Calculated properties

amorphous oxide of In and Zn in the atomic ratio 1:1, O atom (bonded to 3 In and 1 Zn; 3.91 Å from the defect) at interstitial H (charge -1; as a hydroxyl; nearest metals In at 2.6 Å, In at 2.7 Å, In at 2.7 Å, Zn at 2.9 Å and Zn at 3.1 Å); r²SCAN (remark: such values missed their lab check; a learned potential made the glass; metals trap two of the electrons, and in HSE06 such forms are almost never as stable as charge +1; includes a lasting rearrangement of the glass); NQCC C_Q for ¹⁷O: -1.64 MHz; electric field gradient asymmetry parameter: 0.89
low-density a-InGaZnO₄ model with ρ = 5.53 g·cm⁻³, O atom (bonded to 2 Ga and 1 Zn at 1.83 to 1.97 Å), defect-free, quenched sample 4; HSE06 on r2SCAN geometries (remark: such values missed their lab check; a learned potential made the glass); NQCC C_Q for ¹⁷O: -5.25 MHz
a-In–Ga–Zn–O with cation ratio In:Ga:Zn = 5:1:6, O atom (bonded to 1 In and 3 Zn; 3.18 Å from the defect) at interstitial H (charge -1; as H on metal; nearest metals Zn at 1.7 Å, Zn at 1.7 Å, Ga at 2.8 Å, Zn at 3.0 Å and In at 3.1 Å); LAK on r2SCAN geometries (remark: such values missed their lab check; a learned potential made the glass; usually not the lowest form at this charge); NQCC C_Q for ¹⁷O: -2.14 MHz
a-In–Ga–Zn–O with cation ratio In:Ga:Zn = 1:3:2, O atom (bonded to 1 In, 1 Ga and 2 Zn; 2.91 Å from the defect) at interstitial H (charge -1; as a hydroxyl; nearest metals Ga at 2.4 Å, Zn at 2.7 Å, Ga at 2.9 Å, In at 3.1 Å and In at 3.2 Å); HSE06 on r2SCAN geometries (remark: such values missed their lab check; a learned potential made the glass; metals trap two of the electrons, and in HSE06 such forms are almost never as stable as charge +1; includes a lasting rearrangement of the glass); NQCC C_Q for ¹⁷O: -2.55 MHz
In₂O₃ with an amorphous structure, O atom (bonded to 4 In; 3.43 Å from the defect) at interstitial H (charge +1; as a hydroxyl; nearest metals In at 2.6 Å, In at 2.7 Å, In at 2.8 Å, In at 2.9 Å and In at 3.1 Å); HSE06 on r2SCAN geometries (remark: such values missed their lab check; a learned potential made the glass); NQCC C_Q for ¹⁷O: 2.19 MHz
a-In–Ga–Zn–O with cation ratio In:Ga:Zn = 4:1:1, O atom (bonded to 4 In; 3.23 Å from the defect) at interstitial H (charge -1; as a hydroxyl; nearest metals In at 2.4 Å, Zn at 2.5 Å, In at 2.5 Å, In at 2.8 Å and In at 2.9 Å); LAK on r2SCAN geometries (remark: such values missed their lab check; a learned potential made the glass; metals trap two of the electrons, and in HSE06 such forms are almost never as stable as charge +1; includes a lasting rearrangement of the glass); NQCC C_Q for ¹⁷O: 0.99 MHz
amorphous oxide of In and Zn in the atomic ratio 5:1, O atom (bonded to 3 In at 2.07 to 2.16 Å), defect-free, quenched sample 2; r2SCAN with semicore states (remark: such values missed their lab check; a learned potential made the glass); NQCC C_Q for ¹⁷O: 6.05 MHz
a-In–Ga–Zn–O with cation ratio In:Ga:Zn = 3:1:1, O atom (bonded to 2 In and 2 Zn at 1.92 to 2.24 Å), defect-free, quenched sample 3; r2SCAN with semicore states (remark: such values missed their lab check; a learned potential made the glass); NQCC C_Q for ¹⁷O: 2.13 MHz
amorphous In-Ga-Zn oxide (In:Ga:Zn = 3:1:2), O atom (bonded to 3 In and 1 Zn at 1.87 to 2.59 Å), defect-free, quenched sample 1; HSE06 on r2SCAN geometries (remark: such values missed their lab check; a learned potential made the glass); NQCC C_Q for ¹⁷O: 4.25 MHz
amorphous In-Ga-Zn oxide (In:Ga:Zn = 2:1:1), O atom (bonded to 1 In and 3 Zn; to 1 In, 1 Ga and 2 Zn without the defect; 3.02 Å from the defect) at an O vacancy holding one H (charge +1; as H on metal; the missing O was bonded to 1 In, 1 Ga and 1 Zn; nearest metals Zn at 1.7 Å, In at 2.1 Å, Ga at 2.5 Å, Ga at 3.0 Å and Zn at 3.6 Å); HSE06 on r2SCAN geometries (remark: such values missed their lab check; a learned potential made the glass; includes a lasting rearrangement of the glass); NQCC C_Q for ¹⁷O: 3.67 MHz
a-In–Ga–Zn–O with cation ratio In:Ga:Zn = 1:1:4, O atom (bonded to 1 In and 3 Zn; 3.35 Å from the defect) at interstitial H (charge -1; as a hydroxyl; nearest metals Zn at 2.2 Å, Zn at 2.7 Å, In at 2.7 Å, Zn at 2.7 Å and Zn at 2.8 Å); r²SCAN (remark: such values missed their lab check; a learned potential made the glass; it may ionize in a larger cell; metals trap two of the electrons, and in HSE06 such forms are almost never as stable as charge +1); NQCC C_Q for ¹⁷O: -1.96 MHz; electric field gradient asymmetry parameter: 0.47
amorphous oxide of Ga and Zn in the atomic ratio 1:2, O atom (bonded to 4 Zn; 2.68 Å from the defect) at an O vacancy holding two H (charge 0; as two H on metals; the missing O was bonded to 1 Ga and 3 Zn; nearest metals Zn at 1.6 Å, Ga at 1.9 Å, Zn at 1.9 Å, Zn at 3.0 Å and Zn at 3.2 Å); r²SCAN (remark: such values missed their lab check; a learned potential made the glass); NQCC C_Q for ¹⁷O: 2.98 MHz; electric field gradient asymmetry parameter: 0.77
a-In–Ga–Zn–O with cation ratio In:Ga:Zn = 2:1:2, O atom (bonded to 2 In, 1 Ga and 1 Zn; to 3 In and 1 Ga without the defect; 3.30 Å from the defect) at an O vacancy holding one H (charge -1; as H on metal; the missing O was bonded to 1 In, 1 Ga and 2 Zn; nearest metals Ga at 1.5 Å, In at 1.9 Å, Zn at 2.2 Å, In at 3.0 Å and In at 3.6 Å); LAK on r2SCAN geometries (remark: such values missed their lab check; a learned potential made the glass; metals trap two of the electrons, and in HSE06 such forms are almost never as stable as charge +1); NQCC C_Q for ¹⁷O: 3.65 MHz
a-In–Ga–Zn–O with cation ratio In:Ga:Zn = 1:3:6, O atom (bonded to 1 In, 1 Ga and 1 Zn; 3.49 Å from the defect) at an O vacancy (charge 0; the missing O was bonded to 1 In, 1 Ga and 1 Zn; nearest metals Ga at 1.7 Å, In at 1.8 Å, Zn at 2.5 Å, Zn at 3.3 Å and Zn at 3.5 Å); r²SCAN (remark: such values missed their lab check; a learned potential made the glass); NQCC C_Q for ¹⁷O: 4.84 MHz; electric field gradient asymmetry parameter: 0.74
a-In–Ga–Zn–O with cation ratio In:Ga:Zn = 10:1:1, O atom (bonded to 4 In at 2.14 to 2.22 Å), defect-free, quenched sample 3; LAK on r2SCAN geometries (remark: such values missed their lab check; a learned potential made the glass; the sign means little, as η is near 1); NQCC C_Q for ¹⁷O: -1.50 MHz
amorphous oxide of In and Ga in the atomic ratio 1:1, O atom (bonded to 3 Ga at 1.81 to 2.04 Å), defect-free, quenched sample 3; r²SCAN (remark: such values missed their lab check; a learned potential made the glass); NQCC C_Q for ¹⁷O: 5.70 MHz; electric field gradient asymmetry parameter: 0.69
amorphous In-Zn oxide (In:Zn = 1:2), O atom (bonded to 2 In and 2 Zn; 2.95 Å from the defect) at an O vacancy holding one H (charge +1; as H on metal; the missing O was bonded to 3 In and 1 Zn; nearest metals Zn at 2.1 Å, In at 2.1 Å, In at 2.6 Å, In at 3.1 Å and In at 3.2 Å); r²SCAN (remark: such values missed their lab check; a learned potential made the glass); NQCC C_Q for ¹⁷O: 2.76 MHz; electric field gradient asymmetry parameter: 0.84
a-In–Ga–Zn–O with cation ratio In:Ga:Zn = 4:2:3, O atom (bonded to 1 In and 2 Zn at 1.89 to 2.13 Å), defect-free, quenched sample 3; HSE06 on r2SCAN geometries (remark: such values missed their lab check; a learned potential made the glass); NQCC C_Q for ¹⁷O: 5.66 MHz
amorphous oxide of In and Zn in the atomic ratio 1:3, O atom (bonded to 1 In and 3 Zn at 1.92 to 2.18 Å), defect-free, quenched sample 1; HSE06 on r2SCAN geometries (remark: such values missed their lab check; a learned potential made the glass); NQCC C_Q for ¹⁷O: 3.63 MHz
amorphous In-Ga-Zn oxide (In:Ga:Zn = 2:3:1), O atom (of a hydroxyl; neighbours Ga at 1.85 Å (which has 4 O), In at 2.21 Å (6 O); H at 1.000 Å; 1.0 Å from the defect) at interstitial H (charge +1; as a hydroxyl; nearest metals Ga at 2.4 Å, In at 2.6 Å, In at 2.9 Å, Zn at 3.0 Å and Ga at 3.1 Å); LAK on r2SCAN geometries (remark: such values missed their lab check; a learned potential made the glass; includes a lasting rearrangement of the glass); NQCC C_Q for ¹⁷O: 6.37 MHz; electric field gradient asymmetry parameter: 0.49
a-In–Ga–Zn–O with cation ratio In:Ga:Zn = 1:2:1, O atom (bonded to 2 Ga and 1 Zn at 1.87 to 1.97 Å), defect-free, quenched sample 4; r2SCAN with semicore states (remark: such values missed their lab check; a learned potential made the glass); NQCC C_Q for ¹⁷O: 5.42 MHz
a-In–Ga–Zn–O with cation ratio In:Ga:Zn = 1:1:2, O atom (bonded to 1 In and 3 Zn; 3.97 Å from the defect) at interstitial H (charge -1; as H on metal; nearest metals In at 1.8 Å, In at 1.9 Å, Zn at 2.2 Å, Zn at 2.9 Å and Zn at 3.2 Å); LAK on r2SCAN geometries (remark: such values missed their lab check; a learned potential made the glass; usually not the lowest form at this charge; includes a lasting rearrangement of the glass); NQCC C_Q for ¹⁷O: 4.02 MHz